Relaxed structures from a DFT study of these cases:
- N on O's site with added H near the interface of amorphous Al2O3 on amorphous InGaZnO4
- N on O's site near the interface of amorphous Al2O3 on amorphous InGaZnO4

They can include metastable forms and reference structures, such as a clean host or a free molecule. Learned potentials proposed many of the starting structures, and made any amorphous part.

A periodic cell (Al52Ga20HIn20NO157Zn20, charge +1, net moment 1 μB), relaxed in r2SCAN:
271
Lattice="11 0 0 0 11 0 0 0 25.6374" pbc="T T T"
O 7.609 9.493 0.235
O 0.299 9.934 0.243
Ga 8.315 3.753 0.336
In 2.564 3.917 0.517
N 5.65 7.085 0.559
Zn 6.964 0.272 0.687
Zn 3.6 0.522 0.693
O 8.976 5.339 1.081
In 3.556 7.475 1.095
O 1.403 7.727 1.126
In 9.442 9.097 1.097
O 5.891 3.251 1.201
Ga 5.643 5.238 1.172
In 10.968 6.141 1.175
O 3.78 5.319 1.44
O 3.119 2.18 1.642
O 9.075 2.658 1.628
O 3.366 9.788 1.581
Zn 10.975 2.887 1.675
O 0.417 0.974 1.762
Zn 1.497 9.652 1.851
O 0.913 4.464 2.187
O 5.794 0.294 2.288
O 9.685 7.523 2.543
O 8.836 10.577 2.533
Ga 5.811 2.102 2.587
O 6.414 5.565 2.917
Zn 8.467 5.792 2.956
Ga 10.414 0.297 3.145
O 4.38 7.7 3.091
Ga 2.88 2.011 3.442
Zn 8.865 2.84 3.549
O 0.441 9.712 3.502
In 4.34 9.88 3.461
O 1.125 6.71 3.685
O 7.172 2.036 3.837
O 4.625 2.678 3.906
Zn 5.014 4.696 4.038
Ga 1.369 4.862 3.97
Ga 10.793 7.951 3.976
O 2.952 0.338 4.139
In 7.482 10.924 4.247
O 1.654 2.988 4.343
O 9.347 4.537 4.252
Zn 2.945 7.111 4.282
In 6.097 7.345 4.341
O 6.098 9.416 4.446
O 10.106 1.447 4.541
O 3.226 5.18 4.595
O 7.985 6.913 5.047
Zn 1.661 10.16 5.027
O 3.034 8.825 5.133
Ga 5.743 2.395 5.527
Zn 0.132 2.896 5.643
O 6.205 4.202 5.556
O 8.836 10.084 5.628
O 10.725 8.095 5.769
O 0.843 4.869 5.875
O 6.67 0.914 6.027
In 8.306 4.99 5.975
O 5.094 6.802 6.132
In 2.791 4.029 6.382
O 4.144 2.31 6.574
In 9.838 0.51 6.712
Zn 0.33 6.497 6.736
In 8.753 8.23 6.675
O 0.911 10.723 6.732
In 3.935 8.28 6.954
Zn 2.759 0.89 7.082
O 9.733 2.616 7.067
O 1.503 2.504 7.164
O 4.205 10.376 7.34
Zn 5.667 5.362 7.374
O 9.453 6.25 7.392
O 1.82 7.618 7.591
In 6.409 10.819 7.749
O 7.445 4.432 7.809
O 7.038 8.795 7.805
Ga 0.86 9.22 7.84
O 3.997 4.497 8.04
O 8.456 0.401 8.357
In 8.071 2.559 8.527
Ga 4.386 2.694 8.529
O 10.153 8.907 8.47
O 6.054 1.883 8.638
In 0.25 3.062 8.768
Zn 8.548 5.529 9.024
O 3.32 1.155 9.095
O 4.218 8.298 9.078
Ga 3.88 10.191 9.237
O 5.936 6.087 9.268
O 1.959 9.724 9.321
O 10.933 1.086 9.411
O 9.467 3.845 9.647
Zn 2.25 7.573 9.572
In 6.322 8.127 9.649
O 5.668 10.406 9.905
Zn 1.628 0.51 10.011
O 1.682 3.901 10.003
Ga 9.99 7.924 10.054
O 8.318 7.082 10.212
Ga 4.676 5.261 10.294
In 9.358 0.175 10.367
O 4.531 3.388 10.382
O 0.476 6.928 10.38
Zn 6.008 1.384 10.558
O 7.946 1.712 10.646
O 3.183 6.366 10.759
Ga 2.865 2.994 11.173
O 9.748 9.356 11.256
O 2.157 1.375 11.624
In 1.207 5.324 11.589
In 9.17 3.028 11.682
O 3.411 9.333 11.773
Zn 7.491 6.338 11.941
Ga 4.223 7.479 11.948
O 5.414 5.898 11.996
O 5.917 8.437 11.967
O 5.187 1.217 12.264
O 10.997 3.625 12.285
Zn 5.066 10.307 12.251
O 8.124 4.633 12.44
O 10.067 1.002 12.474
O 2.807 4.178 12.561
Ga 0.873 1.26 12.901
Ga 9.808 8.913 13.05
O 8.312 7.753 13.232
Ga 2.299 9.12 13.251
Zn 4.36 4.847 13.386
O 0.556 8.271 13.377
O 3.246 7.367 13.484
O 0.583 5.6 13.625
Ga 5.952 2.013 13.684
O 7.815 2.198 13.75
Ga 6.695 8.447 13.764
O 1.49 10.749 13.801
O 5.879 3.821 14.019
Al 0.062 3.982 14.076
Al 7.739 4.08 14.066
O 6.273 10.198 14.056
O 0.766 2.345 14.353
O 9.523 9.979 14.518
Al 0.664 6.987 14.608
In 9.352 1.098 14.714
O 9.421 3.835 14.846
O 7.448 5.591 15.052
O 3.067 9.245 15.091
O 5.72 7.619 15.218
O 4.11 5.692 15.304
Al 3.624 7.516 15.289
O 5.348 1.455 15.386
Al 1.874 10.46 15.53
O 10.22 7.269 15.564
O 1.968 6.769 15.737
Al 6.213 10.935 15.657
O 3.05 3.36 15.765
Al 5.801 5.705 15.812
O 0.673 4.238 15.994
Al 2.451 5.024 16.028
Al 8.671 6.506 15.996
Al 9.823 9.008 15.988
Al 1.377 2.483 16.066
O 7.87 0.319 16.188
O 2.216 0.958 16.301
O 8.188 8.26 16.309
Al 4.591 2.769 16.384
O 0.447 9.703 16.352
O 10.488 1.875 16.523
Al 9.797 3.596 16.658
O 5.718 4.125 16.776
O 5.54 9.768 16.805
Al 6.516 8.218 16.891
O 8.068 2.874 17.207
O 8.942 5.195 17.189
O 3.945 7.664 17.271
O 6.629 6.405 17.37
Al 7.265 4.388 17.602
Al 7.949 1.214 17.704
O 2.505 5.185 17.806
Al 4.179 9.301 17.822
O 2.746 10.183 17.802
O 4.267 1.963 17.911
O 1.53 2.583 18.036
Al 2.627 1.054 18.137
Al 0.98 9.613 18.064
Al 2.676 6.863 18.254
O 10.322 3.545 18.486
O 1.353 7.963 18.513
O 6.495 0.642 18.553
Al 10.869 1.807 18.626
Al 1.16 4.301 18.646
O 10.191 9.126 18.581
O 6.777 8.54 18.672
O 0.845 0.226 18.834
O 9.287 0.846 18.789
O 0.145 5.765 18.914
Al 7.218 6.816 19.122
Al 9.47 5.073 19.206
O 7.458 4.778 19.325
O 8.95 6.857 19.329
Al 10.699 7.466 19.268
Al 5.098 1.579 19.452
Al 6.421 10.122 19.544
O 4.64 9.334 19.653
Al 9.47 10.32 19.661
O 3.353 0.925 19.895
O 3.409 6.735 19.885
O 1.903 4.231 20.334
O 5.934 6.439 20.316
O 0.446 1.945 20.439
O 5.976 2.832 20.454
O 7.935 10.088 20.461
Al 4.746 7.736 20.632
Al 0.962 0.224 20.712
O 5.618 0.331 20.806
Al 6.164 4.662 20.782
O 2.078 9.773 20.842
O 9.778 4.728 20.936
Al 3.767 10.506 20.931
Al 2.939 5.481 21.04
O 0.102 7.516 21
O 10.403 10.436 21.111
Al 1.307 3.007 21.484
O 4.393 4.639 21.655
Al 6.613 1.695 21.811
Al 0.06 5.807 21.8
Al 1.651 8.197 21.773
O 6.35 8.534 21.756
O 3.668 8.242 21.987
O 1.833 6.312 22.13
Al 7.679 9.693 22.147
O 8.276 2.371 22.253
O 7.201 4.905 22.287
Al 8.888 4.226 22.391
H 6.372 7.785 22.372
O 1.038 0.497 22.518
O 2.713 2.488 22.507
O 0.458 4.006 22.635
O 3.9 10.961 22.73
Al 4.156 3.409 22.929
Al 10.642 10.293 22.899
O 6.984 0.131 22.959
O 9.101 9.128 23.016
O 5.613 2.414 23.109
O 9.801 5.969 23.079
Al 2.5 0.881 23.31
O 0.777 8.888 23.273
O 5.129 6.54 23.649
Al 4.15 7.968 23.656
Al 5.365 10.891 23.748
Al 6.638 5.732 23.77
Al 9.325 7.495 23.766
Al 8.756 1.777 23.883
O 10.04 0.573 24.185
O 9.347 3.565 24.201
O 7.617 7.194 24.152
Al 0.131 3.955 24.338
O 5.377 9.185 24.251
O 4.095 3.542 24.691
O 2.816 8.056 24.742
O 2.181 0.551 24.967
Al 5.76 2.699 25.017
O 6.733 4.507 25.042
Al 1.053 8.414 25.02
O 5.211 0.869 25.215
O 7.536 1.938 25.177
O 1.02 5.171 25.215
O 10.287 7.685 25.238
Al 6.598 8.264 25.171
O 0.615 2.598 25.363
Al 0.481 0.763 25.534

A periodic cell (Al52Ga20HIn20NO157Zn20, charge +1, net moment 1 μB), relaxed in r2SCAN:
271
Lattice="11 0 0 0 11 0 0 0 25.6374" pbc="T T T"
O 7.608 9.504 0.225
O 0.295 9.942 0.246
Ga 8.308 3.77 0.342
In 2.563 3.931 0.525
N 5.656 7.102 0.57
Zn 6.968 0.279 0.695
Zn 3.588 0.536 0.699
O 8.978 5.35 1.088
In 3.563 7.489 1.087
O 1.406 7.735 1.128
In 9.436 9.106 1.096
O 5.886 3.26 1.206
Ga 5.641 5.253 1.171
In 10.968 6.153 1.182
O 3.78 5.333 1.446
O 3.111 2.191 1.65
O 9.068 2.669 1.63
O 3.361 9.805 1.589
Zn 10.969 2.897 1.675
O 0.409 0.984 1.764
Zn 1.492 9.655 1.854
O 0.912 4.472 2.189
O 5.804 0.301 2.304
O 9.678 7.537 2.545
O 8.826 10.589 2.527
Ga 5.808 2.113 2.592
O 6.41 5.573 2.921
Zn 8.461 5.805 2.96
Ga 10.404 0.306 3.144
O 4.37 7.711 3.094
Ga 2.874 2.02 3.449
O 0.432 9.723 3.503
In 4.33 9.888 3.47
Zn 8.861 2.853 3.551
O 1.11 6.717 3.686
O 7.167 2.054 3.845
O 4.618 2.687 3.909
Zn 5.004 4.706 4.035
Ga 1.36 4.87 3.974
Ga 10.781 7.963 3.98
O 2.946 0.35 4.152
In 7.466 10.933 4.239
O 1.646 2.997 4.349
O 9.344 4.548 4.255
Zn 2.932 7.12 4.275
In 6.088 7.353 4.341
O 10.099 1.455 4.541
O 6.084 9.423 4.459
O 3.216 5.19 4.598
O 7.978 6.923 5.046
Zn 1.649 10.171 5.03
O 3.018 8.831 5.135
Ga 5.739 2.408 5.528
Zn 0.126 2.905 5.647
O 6.195 4.216 5.559
O 8.824 10.089 5.619
O 10.716 8.107 5.774
O 0.837 4.878 5.882
O 6.664 0.924 6.027
In 8.297 5 5.974
O 5.087 6.811 6.134
In 2.785 4.04 6.387
O 4.139 2.322 6.577
In 9.824 0.518 6.7
Zn 0.32 6.507 6.738
In 8.743 8.24 6.674
O 0.898 10.733 6.734
In 3.924 8.287 6.953
Zn 2.754 0.899 7.08
O 9.728 2.621 7.068
O 1.499 2.512 7.167
O 4.196 10.384 7.339
Zn 5.66 5.37 7.373
O 9.443 6.261 7.393
O 1.809 7.627 7.594
In 6.401 10.827 7.746
O 7.439 4.437 7.809
O 7.031 8.805 7.808
Ga 0.848 9.229 7.841
O 3.991 4.506 8.048
O 8.45 0.407 8.353
In 8.066 2.564 8.526
Ga 4.38 2.7 8.53
O 10.143 8.917 8.475
O 6.048 1.889 8.64
In 0.244 3.067 8.77
Zn 8.539 5.534 9.024
O 3.313 1.161 9.097
O 4.209 8.306 9.077
Ga 3.872 10.199 9.235
O 5.931 6.094 9.268
O 1.951 9.732 9.321
O 10.926 1.097 9.427
O 9.46 3.851 9.647
Zn 2.241 7.582 9.574
In 6.313 8.133 9.648
O 5.659 10.413 9.906
Zn 1.622 0.515 10.015
O 1.676 3.906 10.005
Ga 9.982 7.929 10.055
O 8.309 7.087 10.213
Ga 4.665 5.266 10.287
In 9.349 0.175 10.361
O 4.526 3.393 10.384
O 0.469 6.933 10.383
Zn 6.002 1.391 10.558
O 7.941 1.712 10.647
O 3.174 6.372 10.757
Ga 2.859 2.997 11.175
O 9.74 9.36 11.259
O 2.152 1.379 11.629
In 1.201 5.329 11.59
In 9.165 3.029 11.68
O 3.403 9.336 11.774
Zn 7.481 6.337 11.938
Ga 4.215 7.483 11.947
O 5.405 5.902 11.993
O 5.909 8.441 11.965
Zn 5.059 10.312 12.245
O 5.179 1.221 12.264
O 10.988 3.634 12.285
O 8.116 4.633 12.438
O 10.059 1.007 12.486
O 2.8 4.182 12.561
Ga 0.868 1.264 12.905
Ga 9.8 8.914 13.052
O 8.304 7.753 13.232
Ga 2.291 9.125 13.253
Zn 4.354 4.852 13.382
O 0.549 8.274 13.379
O 3.238 7.37 13.485
O 0.585 5.603 13.629
Ga 5.943 2.018 13.684
O 7.805 2.201 13.756
Ga 6.687 8.45 13.759
O 1.481 10.752 13.806
O 5.871 3.826 14.019
Al 0.056 3.987 14.076
Al 7.732 4.081 14.064
O 6.268 10.201 14.053
O 0.771 2.357 14.351
O 9.514 9.976 14.523
Al 0.662 6.991 14.61
In 9.341 1.095 14.714
O 9.415 3.842 14.847
O 7.441 5.591 15.052
O 3.061 9.248 15.092
O 5.713 7.621 15.214
O 4.102 5.694 15.305
Al 3.62 7.519 15.289
O 5.339 1.455 15.385
Al 1.868 10.462 15.534
O 10.216 7.267 15.566
O 1.963 6.774 15.743
Al 6.205 10.936 15.653
O 3.043 3.363 15.77
Al 5.793 5.703 15.807
O 0.665 4.241 16.001
Al 2.444 5.027 16.029
Al 8.668 6.502 15.99
Al 9.817 9.005 15.991
Al 1.37 2.486 16.066
O 7.86 0.317 16.191
O 2.209 0.96 16.303
O 8.183 8.254 16.313
Al 4.583 2.767 16.385
O 0.441 9.701 16.357
O 10.483 1.876 16.518
Al 9.791 3.595 16.658
O 5.711 4.122 16.772
O 5.533 9.77 16.801
Al 6.508 8.223 16.887
O 8.062 2.867 17.212
O 8.927 5.194 17.193
O 3.941 7.669 17.271
O 6.608 6.407 17.367
Al 7.256 4.377 17.599
Al 7.94 1.205 17.71
O 2.498 5.188 17.808
Al 4.176 9.306 17.824
O 2.74 10.185 17.802
O 4.266 1.959 17.913
O 1.524 2.584 18.039
Al 2.621 1.056 18.139
Al 0.975 9.613 18.068
Al 2.673 6.866 18.251
O 10.314 3.546 18.487
O 1.349 7.964 18.523
O 6.492 0.629 18.567
Al 10.865 1.809 18.63
Al 1.152 4.303 18.645
O 10.186 9.125 18.587
O 6.773 8.539 18.671
O 0.841 0.226 18.838
O 9.287 0.847 18.788
O 0.134 5.767 18.915
Al 7.207 6.807 19.096
Al 9.463 5.073 19.209
O 7.433 4.781 19.322
O 8.937 6.855 19.337
Al 10.691 7.468 19.273
Al 5.096 1.57 19.455
Al 6.421 10.106 19.57
O 4.628 9.333 19.655
Al 9.474 10.326 19.667
O 3.344 0.929 19.898
O 3.416 6.726 19.879
O 1.893 4.235 20.334
O 5.951 6.461 20.341
O 0.441 1.948 20.441
O 5.972 2.826 20.459
O 7.944 10.107 20.475
Al 4.724 7.742 20.637
Al 0.963 0.228 20.717
O 5.605 0.322 20.815
Al 6.155 4.657 20.788
O 9.763 4.73 20.94
O 2.077 9.775 20.85
Al 3.761 10.515 20.937
Al 2.932 5.482 21.039
O 0.093 7.518 21.004
O 10.409 10.436 21.114
Al 1.3 3.011 21.488
O 4.39 4.645 21.651
H 6.772 7.634 21.698
O 6.367 8.513 21.733
Al 6.601 1.696 21.825
Al 0.053 5.81 21.802
Al 1.643 8.202 21.782
O 3.665 8.236 21.995
O 1.827 6.316 22.127
Al 7.67 9.706 22.163
O 8.262 2.379 22.266
O 7.188 4.927 22.291
Al 8.875 4.241 22.403
O 1.034 0.508 22.521
O 2.709 2.501 22.51
O 0.453 4.015 22.637
O 3.89 10.97 22.736
Al 4.15 3.424 22.94
Al 10.638 10.3 22.903
O 6.955 0.129 22.962
O 9.093 9.13 23.02
O 5.606 2.429 23.116
O 9.791 5.977 23.078
Al 2.494 0.894 23.316
O 0.771 8.895 23.275
O 5.061 6.476 23.741
Al 4.162 7.949 23.658
Al 6.611 5.749 23.781
Al 9.316 7.498 23.778
Al 5.346 10.889 23.766
Al 8.758 1.794 23.895
O 10.035 0.581 24.186
O 9.343 3.578 24.205
O 7.612 7.189 24.161
O 5.374 9.181 24.242
Al 0.129 3.964 24.341
O 4.084 3.536 24.702
O 2.818 8.078 24.739
O 2.174 0.562 24.971
Al 5.756 2.705 25.024
O 6.734 4.51 25.046
Al 1.056 8.424 25.023
O 5.205 0.873 25.227
O 7.532 1.94 25.181
O 1.017 5.18 25.219
O 10.287 7.692 25.242
Al 6.598 8.27 25.163
O 0.606 2.606 25.364
Al 0.476 0.772 25.538

A periodic cell (Al52Ga20HIn20NO157Zn20), relaxed in r2SCAN:
271
Lattice="11 0 0 0 11 0 0 0 25.6374" pbc="T T T"
O 7.569 9.48 0.247
O 0.297 9.927 0.243
Ga 8.283 3.802 0.293
N 5.542 6.978 0.364
In 2.584 3.948 0.521
Zn 6.968 0.279 0.68
Zn 3.586 0.545 0.68
O 8.945 5.38 1.064
In 3.602 7.473 1.056
O 1.43 7.721 1.117
In 9.416 9.106 1.058
O 5.922 3.342 1.175
Ga 5.593 5.328 1.21
In 10.954 6.162 1.19
O 3.12 2.2 1.641
O 9.066 2.712 1.593
Zn 10.968 2.911 1.633
O 3.736 5.282 1.611
O 3.35 9.831 1.586
O 0.407 0.997 1.74
Zn 1.485 9.622 1.846
O 0.865 4.487 2.217
O 5.832 0.351 2.334
O 9.646 7.563 2.541
O 8.801 10.629 2.46
Ga 5.807 2.184 2.559
Zn 8.424 5.831 2.929
O 6.386 5.602 2.962
Ga 10.377 0.32 3.089
O 4.311 7.73 3.104
Ga 2.856 2.045 3.438
Zn 8.855 2.914 3.5
O 0.403 9.743 3.494
In 4.278 9.899 3.474
O 1.038 6.74 3.712
O 7.16 2.133 3.825
O 4.6 2.72 3.888
Zn 4.925 4.741 4.004
Ga 1.332 4.894 3.988
Ga 10.721 8.002 3.992
In 7.379 10.964 4.126
O 2.919 0.381 4.162
Zn 2.862 7.156 4.245
O 9.321 4.595 4.252
In 6.037 7.364 4.327
O 1.65 3.026 4.369
O 10.105 1.495 4.48
O 6.03 9.437 4.46
O 3.171 5.238 4.643
O 7.934 6.954 5.044
Zn 1.607 10.217 5.03
O 2.949 8.855 5.138
Ga 5.714 2.454 5.501
O 8.767 10.083 5.471
O 6.141 4.265 5.557
Zn 0.124 2.956 5.654
O 10.66 8.151 5.795
O 6.595 0.93 5.949
O 0.811 4.904 5.907
In 8.253 5.032 5.96
O 5.071 6.857 6.154
In 2.772 4.069 6.414
In 9.764 0.56 6.484
O 4.137 2.353 6.593
In 8.668 8.271 6.621
Zn 0.268 6.536 6.741
O 0.82 10.762 6.725
In 3.853 8.299 6.941
O 9.726 2.631 7.035
Zn 2.74 0.939 7.088
O 1.49 2.526 7.176
O 4.139 10.407 7.314
Zn 5.638 5.394 7.366
O 9.394 6.319 7.406
O 1.732 7.674 7.612
In 6.334 10.841 7.666
O 7.427 4.434 7.794
O 7.032 8.842 7.817
Ga 0.796 9.289 7.866
O 8.422 0.419 8.142
O 3.986 4.524 8.069
In 8.074 2.558 8.504
O 6.062 1.882 8.648
Ga 4.396 2.713 8.555
O 10.099 9.045 8.603
In 0.232 3.045 8.788
Zn 8.526 5.515 9.026
O 3.307 1.174 9.115
O 4.175 8.329 9.055
Ga 3.855 10.225 9.22
O 5.921 6.115 9.258
O 1.93 9.763 9.329
O 10.92 1.125 9.555
O 9.433 3.812 9.644
Zn 2.232 7.608 9.581
In 6.287 8.149 9.651
O 5.665 10.401 9.836
O 1.69 3.88 9.998
In 9.332 10.925 9.989
Zn 1.621 0.516 10.096
Ga 9.974 7.89 10.108
O 8.303 7.065 10.223
Ga 4.665 5.275 10.289
O 4.537 3.405 10.387
O 0.472 6.911 10.37
Zn 6.091 1.288 10.56
O 8.045 1.511 10.581
O 3.181 6.395 10.751
Ga 2.876 2.984 11.183
O 9.752 9.357 11.279
In 1.204 5.308 11.58
O 2.182 1.372 11.69
In 9.201 2.845 11.693
O 3.382 9.344 11.807
Zn 7.512 6.256 11.944
O 5.891 8.47 11.946
O 5.424 5.911 11.988
Ga 4.218 7.49 11.953
O 5.205 1.217 12.246
O 10.977 3.642 12.247
Zn 5.011 10.317 12.335
O 8.122 4.518 12.379
O 2.829 4.208 12.531
O 10.111 1.054 12.733
Ga 0.931 1.253 13.015
Ga 9.799 8.915 13.07
O 8.302 7.73 13.201
Ga 2.293 9.107 13.303
Zn 4.357 4.874 13.394
O 0.553 8.259 13.394
O 3.261 7.349 13.497
O 0.604 5.585 13.629
Ga 5.918 2.027 13.695
Ga 6.69 8.425 13.74
O 7.772 2.166 13.763
O 1.521 10.734 13.891
O 5.873 3.836 14.019
Al 0.078 3.965 14.033
Al 7.761 4.038 14.036
O 6.245 10.174 14.056
O 0.988 2.475 14.344
Al 0.668 6.964 14.622
O 9.504 9.927 14.555
In 9.318 1.062 14.75
O 9.454 3.784 14.817
O 7.478 5.56 15.015
O 3.098 9.214 15.117
O 5.738 7.592 15.202
O 4.128 5.675 15.326
Al 3.646 7.488 15.309
O 5.323 1.437 15.392
O 10.223 7.226 15.576
Al 1.92 10.424 15.623
O 1.981 6.753 15.739
Al 6.19 10.914 15.658
O 3.076 3.371 15.838
Al 5.832 5.65 15.791
Al 8.663 6.474 16.01
Al 9.839 8.962 16.007
Al 1.415 2.489 16.091
O 0.674 4.241 16.093
Al 2.459 5.024 16.075
O 7.845 0.284 16.195
O 2.244 0.956 16.334
O 8.201 8.232 16.321
Al 4.596 2.739 16.435
O 0.458 9.659 16.387
O 10.531 1.851 16.479
Al 9.842 3.575 16.644
O 5.749 4.083 16.778
O 5.532 9.738 16.796
Al 6.522 8.195 16.881
O 8.094 2.814 17.185
O 8.947 5.145 17.169
O 6.661 6.376 17.336
O 3.965 7.631 17.294
Al 7.3 4.322 17.597
Al 7.937 1.169 17.717
Al 4.193 9.27 17.846
O 2.741 10.136 17.774
O 2.53 5.185 17.852
O 4.272 1.928 17.958
O 1.539 2.562 18.071
Al 0.983 9.572 18.106
Al 2.629 1.021 18.174
Al 2.718 6.851 18.319
O 10.31 3.501 18.494
O 1.363 7.919 18.541
O 6.492 0.588 18.566
Al 10.876 1.783 18.638
Al 1.155 4.289 18.634
O 10.203 9.088 18.613
O 6.79 8.512 18.658
O 0.856 0.21 18.836
O 9.298 0.802 18.775
O 0.122 5.729 18.898
Al 7.219 6.786 19.096
Al 9.463 5.025 19.232
O 7.486 4.715 19.313
O 8.946 6.815 19.328
Al 10.694 7.42 19.278
Al 5.094 1.507 19.497
Al 6.416 10.072 19.571
O 4.649 9.286 19.651
Al 9.459 10.285 19.673
O 3.361 0.823 19.924
O 3.421 6.738 19.956
O 5.927 6.38 20.245
O 1.873 4.242 20.343
O 0.44 1.929 20.454
O 5.993 2.781 20.453
O 7.936 10.042 20.475
Al 0.948 0.21 20.721
Al 4.799 7.692 20.712
O 5.641 0.281 20.832
Al 6.164 4.623 20.765
O 2 9.734 20.801
O 9.789 4.693 20.965
O 0.093 7.465 21.01
Al 3.729 10.36 20.99
Al 2.944 5.455 21.065
O 10.381 10.439 21.121
Al 1.299 3.006 21.485
O 4.377 4.543 21.603
O 6.363 8.488 21.722
Al 6.618 1.65 21.814
Al 0.074 5.779 21.833
Al 1.628 8.189 21.77
O 3.672 8.432 21.957
O 1.867 6.333 22.156
Al 7.66 9.65 22.166
O 8.264 2.356 22.265
O 7.188 4.907 22.253
Al 8.847 4.227 22.405
H 6.221 7.776 22.393
O 1.03 0.464 22.525
O 2.693 2.464 22.504
O 0.518 4.035 22.654
O 3.895 10.971 22.752
Al 4.151 3.36 22.906
Al 10.623 10.274 22.903
O 6.994 0.103 22.979
O 9.097 9.106 23.029
O 5.592 2.354 23.104
O 9.802 5.951 23.101
O 5.156 6.627 23.129
Al 2.489 0.867 23.309
O 0.761 8.877 23.268
Al 4.166 7.981 23.623
Al 6.55 5.776 23.73
Al 9.292 7.47 23.782
Al 5.365 10.901 23.766
Al 8.754 1.768 23.89
O 10.038 0.563 24.194
O 9.365 3.55 24.189
O 7.59 7.187 24.164
Al 0.137 3.965 24.341
O 5.378 9.186 24.252
O 4.1 3.58 24.666
O 2.808 8.028 24.69
O 6.76 4.439 24.88
O 2.171 0.546 24.967
Al 5.789 2.741 24.984
Al 1.059 8.4 25.005
O 5.212 0.888 25.24
O 7.538 1.921 25.18
O 1.017 5.175 25.243
O 10.286 7.677 25.24
Al 6.549 8.216 25.231
O 0.629 2.601 25.35
Al 0.475 0.762 25.522
